Calculated properties

## HfZrVS6 [R3], neutral Hf vacancy, 36-atom cell, from the pure elements
DFT (PBEsol) results
remark: doubtful: it includes the strain energy of another functional's geometry
formation energy E$_{f}$: 6.48 eV

## monoclinic Mo$_{2}$V$_{2}$C$_{3}$ (001) [C2/m], 15.2 Å thin film
r2SCAN meta-GGA results
DOS near E$_{F}$ (about ±0.2 eV): 0.564 states/eV per atom

## Ni$_{5}$Mn, (10$\bar{1}$0) thin film, approximately 7 Å in thickness, {11-20}-oriented with respect to the parent hexagonal axes
r2SCAN meta-GGA results
calculated energy band gap: 0.00 eV

## Mg2ZnO3 [Cmc21]
DFT-LDA results
calculated minimum direct energy gap: 2.604 eV

## monoclinic Zr$_{3}$Ba$_{2}$O$_{8}$ [C2/m], neutral interstitial Li atom (Li$_{\mathrm{i}}$), simulation box of 26 atoms
DD-r2SCANH results
remark: doubtful
cell spin magnetic moment: 0.000 μ_B
largest atomic spin magnetic moment: 0.032 μ_B

## scheelite-type yttrium orthovanadate, Pd incorporated on the vanadium sublattice (Pd$_{\mathrm{V}}$), 1 of 8 replaced
HSE06 hybrid DFT results
energy of substitution: 11.35 eV

## BaCoO3 [R-3m], neutral O interstitial, 30-atom cell
r2SCAN meta-GGA results
spin polarization near the Fermi level: -89.29 %
cell spin magnetic moment: 6 μ_B
largest atomic spin magnetic moment: 0.807 μ_B

## orthorhombic AlNb$_{5}$ (010) [Cmmm], 13.6 Å thin film
r2SCAN meta-GGA results
WF: 4.78 eV

## Co3Pd [P63/mmc]
MACE-MPA-0 (machine-learned potential) results
formation energy: 0.05 eV per atom

## tetragonal Al$_{7}$AgCa$_{2}$ [P4mm], neutral interstitial C atom (C$_{\mathrm{i}}$), simulation box of 40 atoms
r2SCAN meta-GGA results
DOS near E$_{F}$ (about ±0.4 eV): 0.291 states/eV per atom

## Co3Pt [I4/mmm], (100) surface, 7.2 Å film
HSEsol results
calculated energy band gap: 0.00 eV

## tetragonal GaPd$_{4}$Y$_{5}$ (110) [P4/mmm], 9.8 Å thin film
r2SCAN meta-GGA results
WF: 3.29 eV

## orthorhombic magnesium manganite (MgMn$_{2}$O$_{4}$) [Fddd], Ti incorporated on the Mn sublattice (Ti$_{\mathrm{Mn}}$), 1 of 8 replaced
optB88-vdW+U results
remark: doubtful
calculated largest gap near E$_{F}$: 0.515 eV

## orthorhombic copper metasilicate (CuSiO$_{3}$) [Pmma], Nb incorporated on the Si sublattice (Nb$_{\mathrm{Si}}$), doped with 12.5% niobium
DFT (PBEsol) results
remark: not the ground state
cell spin magnetic moment: 7 μ_B
largest atomic spin magnetic moment: 0.655 μ_B

## tetragonal ordered In$_{0.2}$Ga$_{0.4}$Al$_{0.4}$N [I4mm]
DFT (PBEsol) results
lowest optical-branch frequency at the BZ center (negative for an imaginary mode): 107.9 cm-1

## tetragonal RhIrNb$_{2}$ [P4/mmm]
HSE06 hybrid DFT results
DOS near E$_{F}$ (about ±0.4 eV): 0.660 states/eV per atom

## monoclinic CdAg$_{2}$SiSeTe$_{3}$ [Cm]
DFT (PBEsol) results
cell volume per atom: 29.0 Å³/atom

## TiSi5C6 [R3], neutral Si vacancy (site 1 of 3), 48-atom cell, from the pure elements
r2SCAN meta-GGA results
formation energy E$_{f}$: 7.60 eV

## trigonal Pt$_{4}$TiS$_{10}$ [P$\bar{3}$m1], neutral S-site vacancy (V$_{\mathrm{S}}$) (site 1 of 5), 45-site supercell, all Δμ = 0 relative to the elemental phases
rVV10 results
formation energy E$_{f}$: 2.03 eV

## tetragonal ordered CuIn$_{0.5}$Ga$_{0.5}$Se$_{2}$ [I$\bar{4}$2m]
r2SCAN meta-GGA results
length of lattice vector a: 5.712 angstrom
lattice constant c: 11.35 angstrom

## PtY$_{2}$Te, (11$\bar{2}$0) thin film, thickness ≈ 12 Å, indices referred to the ordered cell, Ir substituted for the outermost Pt
HSE06 hybrid DFT results
remark: doubtful: the average over energy may be far from the value at the Fermi level itself, and can even change the other way
DOS near E$_{F}$ (about ±0.2 eV): 0.294 states/eV per atom

## cubic MgLi$_{2}$Si [F$\bar{4}$3m], neutral Mg-site vacancy (V$_{\mathrm{Mg}}$), simulation box of 64 atoms
r2SCAN meta-GGA results
average displacement of first-nearest-neighbor atoms away from the defect site: -0.518 angstrom
displacement d$_{max}$ of the most displaced host atom: 1.039 angstrom

## orthorhombic Al$_{3}$Co [Cmcm], neutral Co-site vacancy (V$_{\mathrm{Co}}$), simulation box of 24 atoms
MS1 results
DOS near E$_{F}$ (about ±0.4 eV): 0.311 states/eV per atom

## monoclinic AlInSe$_{3}$ [Cc], Ge incorporated on the In sublattice (Ge$_{\mathrm{In}}$), 1 of 6 replaced
HSE06+D3(BJ) results
remark: doubtful: a hybrid seldom loses a moment, so this one has probably kept a false state from its start
calculated largest gap near E$_{F}$: 1.112 eV
calculated E$_{LUMO}$ − E$_{HOMO}$: 0.000 eV
cell spin magnetic moment: 0.000 μ_B
largest atomic spin magnetic moment: 0.000 μ_B

## wurtzite lithium bromide (10$\bar{1}$0) [P6$_{3}$mc], 10.7 Å thin film
PBEsol+D3 results
specific surface energy: 0.31 J/m^2

## orthorhombic Al$_{2}$MoTi [Imm2]
PET-OMat-S (machine-learned potential) results
G$_{VRH}$: 53.60 GPa
Young's modulus (Voigt–Reuss–Hill average): 142.5 GPa
ν$_{VRH}$: 0.329
polycrystalline longitudinal elastic wave velocity v$_{l}$: 6.347 km s⁻¹
speed of sound (shear waves, polycrystal): 3.203 km s⁻¹
Debye temperature from elastic wave velocities: 426.8 K

## monoclinic ScClI$_{2}$ [C2/m]
HISS results
calculated minimum direct energy gap: 3.563 eV

## tetragonal Sn$_{3}$AlCu$_{4}$La$_{2}$ [P$\bar{4}$m2]
optB88-vdW results
DOS near E$_{F}$ (about ±0.4 eV): 0.406 states/eV per atom

## monoclinic Pt$_{2}$La$_{3}$Ge$_{4}$ (010) [C2/m], 4.3 Å thin film
HSE12s results
calculated energy band gap: 0.00 eV

## tetragonal Ru$_{5}$Zr$_{4}$Y (110) [P4/mmm], 9.2 Å thin film
r2SCAN meta-GGA results
DOS near E$_{F}$ (about ±0.2 eV): 0.856 states/eV per atom

## hexagonal Mo$_{2}$WTaSe$_{8}$ [P$\bar{6}$m2], Bi incorporated on the Mo sublattice (Bi$_{\mathrm{Mo}}$), 1 of 6 replaced
DFT (PBEsol) results
DOS near E$_{F}$ (about ±0.4 eV): 0.298 states/eV per atom

## orthorhombic MoNb$_{2}$ZrS$_{8}$ [Imm2]
MS-B86bl results
DOS near E$_{F}$ (about ±0.4 eV): 0.632 states/eV per atom